compound, case, method, remark, result
amorphous ternary oxide containing gallium and zinc in a mole ratio of 2 to 1, "O vacancy holding one H (charge 0; as H on metal; the missing O was bonded to 3 Ga; nearest metals Ga at 2.2 Å, Ga at 2.3 Å, Ga at 2.4 Å, Ga at 2.7 Å and Zn at 3.0 Å)", LAK on r2SCAN geometries, not checked against measurements; a learned potential made the glass; this form is never the stable one in HSE06, "standard deviation of the whole ESR pattern from In, Ga and H hyperfine splittings 123.0 mT; standard deviation of the whole ESR pattern from In, Ga and H hyperfine splittings (without the nucleus that adds most) 1.3 mT; participation ratio of the spin (as a share of a cell of about 170 atoms) 0.029"
amorphous ternary oxide containing indium and zinc in a mole ratio of 2 to 1, O vacancy holding one H (charge 0; with one electron trapped on metals), HSE06 on r2SCAN geometries, not checked against measurements; a learned potential made the glass; such forms are almost never the stable ones; most sites may ionize in a larger cell; some sites aren't minima in HSE06; some sites ionize in HSE06; some sites have a separate and much higher structure than the next lower charge's, "standard deviation of the whole ESR pattern from In, Ga and H hyperfine splittings (mean over 11 sites) 319.9 mT; standard deviation of the whole ESR pattern from In, Ga and H hyperfine splittings (lowest of 11 sites) 175.7 mT; standard deviation of the whole ESR pattern from In, Ga and H hyperfine splittings (highest of 11 sites) 531.7 mT; scatter (1σ) of the standard deviation of the whole ESR pattern from In, Ga and H hyperfine splittings (over 11 sites) 117.1 mT"
"amorphous multicomponent oxide with In, Ga and Zn cations in a mole ratio of 2:3:1", "O vacancy with one H 2.3 Å away (charge 0; as H on metal; the missing O was bonded to 2 In and 1 Ga; the metals nearest to the vacant site are Ga at 1.6 Å, In at 1.9 Å, In at 3.3 Å, In at 3.4 Å and Ga at 3.6 Å)", DFT (r2SCAN), not checked against measurements; a learned potential made the glass; this form is never the stable one in HSE06, "standard deviation of the whole ESR pattern from In, Ga and H hyperfine splittings 200.6 mT; standard deviation of the whole ESR pattern from In, Ga and H hyperfine splittings (without the nucleus that adds most) 38.4 mT; participation ratio of the spin (as a share of a cell of about 170 atoms) 0.046"
"amorphous multicomponent oxide with In, Ga and Zn cations in a mole ratio of 5:1:3", "O vacancy holding one H (charge 0; as H on metal; the missing O was bonded to 1 Ga and 2 Zn; nearest metals Zn at 1.6 Å, Zn at 2.0 Å, Ga at 2.3 Å, In at 3.1 Å and Ga at 3.4 Å)", LAK on r2SCAN geometries, not checked against measurements; a learned potential made the glass; it may ionize in a larger cell; this form is never the stable one in HSE06, "standard deviation of the whole ESR pattern from In, Ga and H hyperfine splittings 62.5 mT; standard deviation of the whole ESR pattern from In, Ga and H hyperfine splittings (without the nucleus that adds most) 33.7 mT; participation ratio of the spin (as a share of a cell of about 170 atoms) 0.059"
amorphous form of Ga2O3, "O vacancy holding one H (charge 0; as H on metal; the missing O was bonded to 3 Ga; nearest metals Ga at 2.0 Å, Ga at 2.1 Å, Ga at 2.1 Å, Ga at 3.0 Å and Ga at 3.2 Å)", HSE06 on r2SCAN geometries, not checked against measurements; a learned potential made the glass; this form is never the stable one in HSE06, "standard deviation of the whole ESR pattern from In, Ga and H hyperfine splittings 142.4 mT; standard deviation of the whole ESR pattern from In, Ga and H hyperfine splittings (without the nucleus that adds most) 3.8 mT; participation ratio of the spin (as a share of a cell of about 180 atoms) 0.021"
amorphous Ga-Zn oxide (Ga:Zn = 5:1), "O vacancy holding one H (charge 0; as H on metal; the missing O was bonded to 2 Ga and 2 Zn; nearest metals Zn at 1.8 Å, Ga at 1.9 Å, Ga at 2.0 Å, Zn at 2.2 Å and Ga at 3.3 Å)", LAK on r2SCAN geometries, not checked against measurements; a learned potential made the glass; it may ionize in a larger cell; this form is never the stable one in HSE06, "standard deviation of the whole ESR pattern from In, Ga and H hyperfine splittings 163.2 mT; standard deviation of the whole ESR pattern from In, Ga and H hyperfine splittings (without the nucleus that adds most) 11.7 mT; participation ratio of the spin (as a share of a cell of about 170 atoms) 0.024"
"amorphous multicomponent oxide with In, Ga and Zn cations in a mole ratio of 1:1:4", O vacancy holding one H (charge 0; with one electron trapped on metals), DFT (r2SCAN), not checked against measurements; a learned potential made the glass; such forms are almost never the stable ones; most sites may ionize in a larger cell; some sites have a separate and much higher structure than the next lower charge's, "standard deviation of the whole ESR pattern from In, Ga and H hyperfine splittings (mean over 11 sites) 226.3 mT; standard deviation of the whole ESR pattern from In, Ga and H hyperfine splittings (lowest of 11 sites) 8.3 mT; standard deviation of the whole ESR pattern from In, Ga and H hyperfine splittings (highest of 11 sites) 730.6 mT; scatter (1σ) of the standard deviation of the whole ESR pattern from In, Ga and H hyperfine splittings (over 11 sites) 263.8 mT"
"amorphous multicomponent oxide with In, Ga and Zn cations in a mole ratio of 3:2:1", "O vacancy holding one H (charge 0; as H on metal; the missing O was bonded to 2 In, 1 Ga and 1 Zn; nearest metals Zn at 1.9 Å, Ga at 2.0 Å, In at 2.5 Å, In at 3.0 Å and In at 3.6 Å)", DFT (r2SCAN), not checked against measurements; a learned potential made the glass; it may ionize in a larger cell; this form is never the stable one in HSE06, "standard deviation of the whole ESR pattern from In, Ga and H hyperfine splittings 130.2 mT; standard deviation of the whole ESR pattern from In, Ga and H hyperfine splittings (without the nucleus that adds most) 81.7 mT; participation ratio of the spin (as a share of a cell of about 170 atoms) 0.034"
amorphous In-Ga-Zn oxide (In:Ga:Zn = 4:2:3), O vacancy holding one H (charge 0; with one electron trapped on metals), HSE06 on r2SCAN geometries, not checked against measurements; a learned potential made the glass; such forms are almost never the stable ones; most sites may ionize in a larger cell; some sites have a separate and much higher structure than the next lower charge's, "standard deviation of the whole ESR pattern from In, Ga and H hyperfine splittings (mean over 12 sites) 318.6 mT; standard deviation of the whole ESR pattern from In, Ga and H hyperfine splittings (lowest of 12 sites) 47.4 mT; standard deviation of the whole ESR pattern from In, Ga and H hyperfine splittings (highest of 12 sites) 706.0 mT; scatter (1σ) of the standard deviation of the whole ESR pattern from In, Ga and H hyperfine splittings (over 12 sites) 214.7 mT"
amorphous In-Zn oxide (In:Zn = 1:1), "O vacancy holding one H (charge 0; as H on metal; the missing O was bonded to 3 In; nearest metals In at 2.0 Å, In at 2.3 Å, Zn at 2.8 Å, In at 2.8 Å and Zn at 3.2 Å)", LAK on r2SCAN geometries, not checked against measurements; a learned potential made the glass; it may ionize in a larger cell; this form is never the stable one in HSE06, "standard deviation of the whole ESR pattern from In, Ga and H hyperfine splittings 313.1 mT; standard deviation of the whole ESR pattern from In, Ga and H hyperfine splittings (without the nucleus that adds most) 12.6 mT; participation ratio of the spin (as a share of a cell of about 160 atoms) 0.050"
amorphous ternary oxide containing gallium and zinc in a mole ratio of 1 to 1, "O vacancy holding one H (charge 0; as H on metal; the missing O was bonded to 3 Ga; nearest metals Ga at 1.9 Å, Ga at 2.0 Å, Ga at 2.4 Å, Zn at 2.9 Å and Zn at 3.4 Å)", LAK on r2SCAN geometries, not checked against measurements; a learned potential made the glass; it may ionize in a larger cell; this form is never the stable one in HSE06, "standard deviation of the whole ESR pattern from In, Ga and H hyperfine splittings 151.9 mT; standard deviation of the whole ESR pattern from In, Ga and H hyperfine splittings (without the nucleus that adds most) 58.1 mT; participation ratio of the spin (as a share of a cell of about 160 atoms) 0.035"
amorphous ternary oxide containing indium and gallium in a mole ratio of 1 to 2, "O vacancy holding one H (charge 0; as H on metal; the missing O was bonded to 1 In and 2 Ga; nearest metals Ga at 1.8 Å, Ga at 1.9 Å, In at 2.5 Å, In at 3.3 Å and Ga at 3.4 Å)", LAK on r2SCAN geometries, not checked against measurements; a learned potential made the glass; this form is never the stable one in HSE06, "standard deviation of the whole ESR pattern from In, Ga and H hyperfine splittings 113.5 mT; standard deviation of the whole ESR pattern from In, Ga and H hyperfine splittings (without the nucleus that adds most) 63.1 mT; participation ratio of the spin (as a share of a cell of about 180 atoms) 0.041"
amorphous ternary oxide containing gallium and zinc in a mole ratio of 1 to 5, "O vacancy holding one H (charge 0; as H on metal; the missing O was bonded to 4 Zn; nearest metals Zn at 2.0 Å, Zn at 2.0 Å, Zn at 2.1 Å, Zn at 2.3 Å and Zn at 3.5 Å)", DFT (r2SCAN), not checked against measurements; a learned potential made the glass; it may ionize in a larger cell; this form is never the stable one in HSE06, "standard deviation of the whole ESR pattern from In, Ga and H hyperfine splittings 1.6 mT; standard deviation of the whole ESR pattern from In, Ga and H hyperfine splittings (without the nucleus that adds most) 1.0 mT; participation ratio of the spin (as a share of a cell of about 150 atoms) 0.056"
amorphous In-Ga-Zn oxide (In:Ga:Zn = 2:1:1), "O vacancy with one H 2.3 Å away (charge 0; as H on metal; the missing O was bonded to 4 In; the metals nearest to the vacant site are In at 1.9 Å, In at 2.3 Å, In at 2.6 Å, In at 2.8 Å and In at 3.5 Å)", HSE06 on r2SCAN geometries, not checked against measurements; a learned potential made the glass; this form is never the stable one in HSE06, "standard deviation of the whole ESR pattern from In, Ga and H hyperfine splittings 352.6 mT; standard deviation of the whole ESR pattern from In, Ga and H hyperfine splittings (without the nucleus that adds most) 35.2 mT; participation ratio of the spin (as a share of a cell of about 170 atoms) 0.034"